* Pt4SSe6Te (P3m1), As_Se (site 3 of 6), 1 out of 24: r2SCAN (remark: doubtful: it includes the strain energy of another functional's geometry) ΔE_sub 0.13 eV
* Sc4InN5 (C2/m), C substituting for N (next to 6 Sc), 1 in 15: LDA (remark: doubtful: it includes the strain energy of another functional's geometry) ΔE_sub 4.71 eV
* SnGeSiN4 (Pm), Ga_Sn (site 1 of 2), 1 out of 4: PET-OMat-S+D3(BJ) (machine-learned potential) ΔE_sub -0.79 eV
* Mg2PdAg (Cmmm), Hg_Ag, 1-in-8 doping, with +1.2% equibiaxial strain parallel to (110): PW91 (remark: doubtful: it includes the strain energy of another functional's geometry) ΔE_sub -0.36 eV
* Pt4GeSi3 (Pm), Sb substituting for Si (site 2 of 3), 1 in 12: PET-OMAD-S (machine-learned potential) ΔE_sub 1.17 eV
* Cd2HgZnTe4 (P3m1), Bi_Te (next to 3 Hg and 1 Zn), 1 out of 16: LDA (remark: doubtful: it includes the strain energy of another functional's geometry) ΔE_sub 1.22 eV
* pyrite-type SiAs2 (Pa-3), Se_As, 1 out of 16: PBE+D3(BJ) (remark: doubtful: it includes the strain energy of another functional's geometry) ΔE_sub -0.10 eV
* Ga5AlP3As3 (Pm), Si_As (site 2 of 3), 1 out of 6: LDA (remark: doubtful: it includes the strain energy of another functional's geometry) ΔE_sub 1.62 eV
* antifluorite Mg2Pb, Cu_Mg, 1 out of 16: BLYP (remark: doubtful: it includes the strain energy of another functional's geometry) ΔE_sub 1.03 eV
* W2MoGeSi5 (P1), Al_Ge, 1 out of 4: PBE (remark: doubtful: it includes the strain energy of another functional's geometry) ΔE_sub -0.81 eV
* ordered Ga0.5Al0.5N (P3m1), O_N (next to 3 Al and 1 Ga), 1 out of 18: PBE (remark: doubtful: it includes the strain energy of another functional's geometry) ΔE_sub -0.58 eV
* W3HfS8 (P-6m2), Sc_W (site 2 of 2), 1 out of 9: PET-OMat-S (machine-learned potential) (remark: doubtful: it includes the strain energy of another functional's geometry) ΔE_sub -0.71 eV